According to r²SCAN+rVV10 with independent particles and HSE06's gap, where absorption reaches 1 per μm, cubic K₂LiTlCl₆ (potassium lithium thallium chloride) (Fm3̄m, #225) (gap: HSE06, wavelength: 589, thickness: 500) has a photon energy at α = 1 × 10⁴ cm⁻¹ of 3.45 eV.
According to r²SCAN+rVV10 with independent particles and HSE06's gap, where absorption reaches 1 per μm, orthorhombic CsTl₄BrF₄ (Cmmm, #65) (gap: HSE06, wavelength: 589, thickness: 500) (remark: by direct transitions alone, 0.05 eV above the indirect gap) has a photon energy at α = 1 × 10⁴ cm⁻¹ of 3.67 eV.
At the r²SCAN+D4 with independent particles and HSE06's gap, where absorption reaches 1 per μm level, YTeI (C2/m) (gap: HSE06, wavelength: 589, thickness: 500) shows a photon energy at α = 1 × 10⁴ cm⁻¹ of 2.19 eV.
According to r²SCAN+D3 with independent particles and HSE06's gap, where absorption reaches 1 per μm, triclinic NaSb₄F₁₃ (P1, #1) (gap: HSE06, wavelength: 589, thickness: 500) (remark: by direct transitions alone, 0.31 eV above the indirect gap) has a photon energy at α = 1 × 10⁴ cm⁻¹ of 5.97 eV.